DFT results

Calculations on CH3CH(CH2)NCHCNC* dissociation to CH3C(CH2)NCHCNC* + H* on Ni-terminated δ-Ni2Si(100) (cell axes ordered b < a < c) with rev-vdW-DF2 yield a C-H bond length in the transition state (breaking bond) of 1.36 Å, a ν‡ (magnitude of the imaginary frequency, fixed slab) of 263 1/cm, a transition-state net Bader charge of the adsorbate of -0.94 e and a ΔZPE‡ (forward) of -0.14 eV.
With rev-vdW-DF2, we obtain for Co(acac)2* → Co(CH3C(O)CHC(CH2)O)(acac)* + H* on Co(0001) (acac: acetylacetonate) (remark: it probably has a faster way to split) a C-H bond length in the transition state (breaking bond) of 1.46 Å, a ν‡ (magnitude of the imaginary frequency, fixed slab) of 808 1/cm, a transition-state net Bader charge of the adsorbate of -1.25 e and a ΔZPE‡ (forward) of -0.14 eV.
Calculations on conversion of surface-bound cyclo[C(CHCH)CHCHCHCH] to cyclo[C(CHC)CHCHCHCH] by O adatoms, with OH* as co-product, on Mo(110) with rev-vdW-DF2 yield a C-H bond length in the transition state (breaking bond) of 1.56 Å, a H-O bond length in the transition state (forming bond) of 1.21 Å, a ν‡ (magnitude of the imaginary frequency, fixed slab) of 1365 1/cm, a transition-state net Bader charge of the adsorbate of -2.41 e and a ΔZPE‡ (forward) of -0.09 eV.
Calculations on the reaction Ru(EtCp)(dmpd)* → Ru(CH3C(CH)CHC(CH2)CH3)(EtCp)* + H* on Ru(0001) precovered with 0.6 (EtCp) per nm² (1.59 nm² cell, dmpd: 2,4-dimethylpentadienyl) with rev-vdW-DF2 yield a C-H bond length in the transition state (breaking bond) of 1.50 Å, a ν‡ (magnitude of the imaginary frequency, fixed slab) of 478 1/cm, a transition-state net Bader charge of the adsorbate of -0.32 e and a ΔZPE‡ (forward) of -0.25 eV.
Calculations on surface decomposition of CH3CH2CH2* to CH3CH2CH* + H* on the Al termination of Al3Ti(110) with rev-vdW-DF2 yield a C-H bond length in the transition state (breaking bond) of 1.70 Å, a ν‡ (magnitude of the imaginary frequency, fixed slab) of 791 1/cm, a transition-state net Bader charge of the adsorbate of -1.71 e and a ΔZPE‡ (forward) of -0.19 eV.
Calculations on the reaction CH3N(CH3)CH2CHN(CH3)CH3* → CH3N(CH3)CH2CHN(CH2)CH3* + H* on Si-terminated NiSi2(111) with rev-vdW-DF2 yield a C-H bond length in the transition state (breaking bond) of 1.87 Å, a ν‡ (magnitude of the imaginary frequency, fixed slab) of 449 1/cm, a transition-state net Bader charge of the adsorbate of -0.72 e and a ΔZPE‡ (forward) of -0.16 eV.
With rev-vdW-DF2, we obtain for the reaction CH3NH* → CH2NH* + H* on Si-terminated ZrSi2(021) (axes c < a < b) a C-H bond length in the transition state (breaking bond) of 1.80 Å, a ν‡ (magnitude of the imaginary frequency, fixed slab) of 491 1/cm, a transition-state net Bader charge of the adsorbate of -1.24 e and a ΔZPE‡ (forward) of -0.20 eV.
With rev-vdW-DF2, we obtain for the reaction CH2CHO* + O* → CH2CO* + OH* on Ir(111) (remark: a lower path, on which other bonds change too, may exist) a C-H bond length in the transition state (breaking bond) of 1.43 Å, a H-O bond length in the transition state (forming bond) of 1.18 Å, a ν‡ (magnitude of the imaginary frequency, fixed slab) of 1343 1/cm, a transition-state net Bader charge of the adsorbate of -0.88 e and a ΔZPE‡ (forward) of -0.14 eV.
Calculations on the reaction Ti(N(CH3)2)* → Ti(CH3NCH2)* + H* on Si-terminated C54-TiSi2(111) with rev-vdW-DF2 (remark: the barrier may be too low, as DFT didn't follow the whole path) yield a C-H bond length in the transition state (breaking bond) of 1.87 Å, a ν‡ (magnitude of the imaginary frequency, fixed slab) of 486 1/cm, a transition-state net Bader charge of the adsorbate of 0.61 e and a ΔZPE‡ (forward) of -0.18 eV.
Calculations on the formation of EtCp_ads and H_ads from EtCpH_ads on the Ni(111) slab (EtCpH: 1-ethylcyclopentadiene) with rev-vdW-DF2 yield a C-H bond length in the transition state (breaking bond) of 1.42 Å, a ν‡ (magnitude of the imaginary frequency, fixed slab) of 834 1/cm, a transition-state net Bader charge of the adsorbate of -0.34 e and a ΔZPE‡ (forward) of -0.13 eV.
Calculations on the reaction CHCCHCO* → CCCHCO* + H* on Si-terminated CoSi2(111) with rev-vdW-DF2 yield a C-H bond length in the transition state (breaking bond) of 1.52 Å, a ν‡ (magnitude of the imaginary frequency, fixed slab) of 947 1/cm, a transition-state net Bader charge of the adsorbate of -1.74 e and a ΔZPE‡ (forward) of -0.17 eV.
With rev-vdW-DF2, we obtain for the reaction Rh(hfac)(CO)2* → Rh(CF3C(O)CC(CF3)O)(CO)2* + H* on Rh(111) (hfac: hexafluoroacetylacetonate) a C-H bond length in the transition state (breaking bond) of 1.58 Å, a ν‡ (magnitude of the imaginary frequency, fixed slab) of 881 1/cm, a transition-state net Bader charge of the adsorbate of -0.91 e and a ΔZPE‡ (forward) of -0.17 eV.
Calculations on surface decomposition of C2H5* to C2H4* + H* on the Si termination of Mo3Si(110) with rev-vdW-DF2 yield a C-H bond length in the transition state (breaking bond) of 1.70 Å, a ν‡ (magnitude of the imaginary frequency, fixed slab) of 586 1/cm, a transition-state net Bader charge of the adsorbate of -1.06 e and a ΔZPE‡ (forward) of -0.16 eV.
With rev-vdW-DF2, we obtain for CH2OH* → CHOH* + H* on Co/Si-terminated CoSi(100) a C-H bond length in the transition state (breaking bond) of 1.72 Å, a ν‡ (magnitude of the imaginary frequency, fixed slab) of 563 1/cm, a transition-state net Bader charge of the adsorbate of -0.69 e and a ΔZPE‡ (forward) of -0.16 eV.
Calculations on the reaction C2H2* → CHC* + H* on Al/Ni-terminated NiAl(110) precovered with 12.8 Al per nm² (0.94 nm² cell) with rev-vdW-DF2 (remark: the barrier may be too high, as the path starts above the reactants' lowest state) yield a C-H bond length in the transition state (breaking bond) of 1.57 Å, a ν‡ (magnitude of the imaginary frequency, fixed slab) of 1037 1/cm and a ΔZPE‡ (forward) of -0.18 eV.
With rev-vdW-DF2, we obtain for scission of CH3C* into CH2C* and H* on the (011) face of PtSi terminated by Si (axes b < a < c) a C-H bond length in the transition state (breaking bond) of 1.39 Å, a ν‡ (magnitude of the imaginary frequency, fixed slab) of 934 1/cm, a transition-state net Bader charge of the adsorbate of -0.94 e and a ΔZPE‡ (forward) of -0.15 eV.
With rev-vdW-DF2, we obtain for the reaction CH3NCH2* → CH3NCH* + H* on Al-terminated RuAl(100) a C-H bond length in the transition state (breaking bond) of 1.63 Å, a ν‡ (magnitude of the imaginary frequency, fixed slab) of 713 1/cm, a transition-state net Bader charge of the adsorbate of -1.60 e and a ΔZPE‡ (forward) of -0.15 eV.
With rev-vdW-DF2, we obtain for CH3CH(CH3)NC(CH3)NC(CH3)CH3* + O* -> CH3CH(CH3)NC(CH3)NC(CH2)CH3* + OH* on Cu (111) a C-H bond length in the transition state (breaking bond) of 1.29 Å, a H-O bond length in the transition state (forming bond) of 1.35 Å, a ν‡ (magnitude of the imaginary frequency, fixed slab) of 915 1/cm, a transition-state net Bader charge of the adsorbate of -1.00 e and a ΔZPE‡ (forward) of -0.11 eV.
With rev-vdW-DF2, we obtain for the reaction Cu(acac)2* → Cu(CH3C(O)CHC(CH2)O)(acac)* + H* on Al-terminated θ-CuAl2(001) precovered with 21.9 Cu per nm² (1.83 nm² cell, acac: acetylacetonate) (remark: counts from the reactant's rearranged layer; the top may be too high, as its layer is in a higher form than the reactant's; the layer is metastable) a C-H bond length in the transition state (breaking bond) of 1.63 Å, a ν‡ (magnitude of the imaginary frequency, fixed slab) of 1100 1/cm, a transition-state net Bader charge of the adsorbate of -1.31 e and a ΔZPE‡ (forward) of -0.17 eV.
Calculations on the reaction cyclo[CH2CH2CHCHCH]* → CpH* + H* on Sc/Si-terminated ScSi(010) (axes c < a < b) with rev-vdW-DF2 (remark: the barrier may be too low, as DFT didn't follow the whole path) yield a C-H bond length in the transition state (breaking bond) of 1.86 Å, a ν‡ (magnitude of the imaginary frequency, fixed slab) of 548 1/cm, a transition-state net Bader charge of the adsorbate of -1.24 e and a ΔZPE‡ (forward) of -0.17 eV.
With rev-vdW-DF2, we obtain for the surface reaction CH2CHC* → CHCHC* + H* on the Al-terminated γ-TiAl(110) surface a C-H bond length in the transition state (breaking bond) of 1.44 Å, a ν‡ (magnitude of the imaginary frequency, fixed slab) of 747 1/cm, a transition-state net Bader charge of the adsorbate of -3.06 e and a ΔZPE‡ (forward) of -0.17 eV.
With rev-vdW-DF2, we obtain for CH2CCHCCH2* → CH2CCHCCH* + H* on Al/Rh-terminated RhAl(110) (remark: the barrier may be far too high, as the path may not begin at the reactant's lowest pose) a C-H bond length in the transition state (breaking bond) of 1.59 Å, a ν‡ (magnitude of the imaginary frequency, fixed slab) of 787 1/cm, a transition-state net Bader charge of the adsorbate of -1.47 e and a ΔZPE‡ (forward) of -0.15 eV.
With rev-vdW-DF2, we obtain for the reaction CHCHCHCHCHC* → CHCCHCHCHC* + H* on Ru/Si-terminated CsCl-type RuSi(110) (remark: the barrier may be too low, as DFT didn't follow the whole path) a C-H bond length in the transition state (breaking bond) of 1.63 Å, a ν‡ (magnitude of the imaginary frequency, fixed slab) of 706 1/cm, a transition-state net Bader charge of the adsorbate of -1.77 e and a ΔZPE‡ (forward) of -0.13 eV.
Calculations on the reaction chd* → cyclo[CH2CHCHCHCHCH]* + H* on Mo/N-terminated β-Mo2N(001) (chd: 1,3-cyclohexadiene) with rev-vdW-DF2 yield a C-H bond length in the transition state (breaking bond) of 1.53 Å, a ν‡ (magnitude of the imaginary frequency, fixed slab) of 849 1/cm, a transition-state net Bader charge of the adsorbate of -0.83 e and a ΔZPE‡ (forward) of -0.14 eV.